Calculated properties

Compound & System & Method & Remark & Result \\
\hline
a-InGaZnO (In:Ga:Zn = 3:2:1) & O atom (neighbours Ga at 1.88 Å (which has 3 O), Zn at 1.93 Å (4 O), Zn at 1.95 Å (4 O), In at 2.29 Å (6 O); 2.81 Å from the defect) at an O vacancy holding two H (charge 0; as two H on metals; the missing O was bonded to 1 In and 2 Ga; nearest metals Ga at 2.1 Å, In at 2.1 Å, Ga at 2.4 Å, Ga at 3.2 Å and In at 3.7 Å) & r2SCAN & not checked against measurements; a learned potential made the glass; with the core hole its sign may differ & initial-state O 1s core-level binding energy shift relative to the O average in the defect-free film 0.05 eV; ΔE$_{B}$(O 1s, initial state) with respect to the same site in the defect-free cell 0.23 eV \\
Al$_{2}$SiO$_{5}$/GaN(0001) interface & N atom (bonded to 1 Si at 1.78 Å and 3 Ga at 2.00 to 2.01 Å; bonded to the added Si; 1.5 Å into the GaN from the interface at the Ga face (0001) of GaN) at a Ga dangling bond (backed by three N) with Si in place of the Ga (charge +1; spin moment 1 μB; 1.0 Å into the GaN from the interface at the Ga face (0001) of GaN) in a stack & PBEsol ΔSCF on HSE06 geometries & atoms' shifts narrowly missed their lab check; one small model of the interface & initial-state (IS) core-level shift ΔE$_{IS}$ of N 1s, with the mean binding energy inside the defect-free GaN taken as zero 0.81 eV; contribution of final-state effects to the nitrogen 1s XPS peak shift from the mean position inside the GaN without the defect 0.08 eV \\
zero-bias MIM junction of FE Hf$_{0.5}$Zr$_{0.5}$O$_{2}$(001) (Pca2_1) with W(110) on both sides & 8 cation planes thick, ordered alloy, bcc W strained to fit the film, abrupt single-domain model, polarization counted from cubic fluorite, with 1/2 N added for each outermost cation at its top interface, at the bottom electrode & PBEsol on r2SCAN+rVV10 geometries & the same calculation in r2SCAN+rVV10 missed its lab check; includes any change in the interface's bonding & ferroelectric modulation of the electron barrier height (polarisation away from minus towards the electrode) -0.46 eV \\
Sr dissolved interstitially in a-Si:H with 10% H & E$_{F}$ = (E$_{VBM}$ + E$_{CBM}$)/2 & HSE06 on r2SCAN geometries & not checked against measurements; a learned potential made the glass; no lower charge was tried & equilibrium charge state 0.00 e \\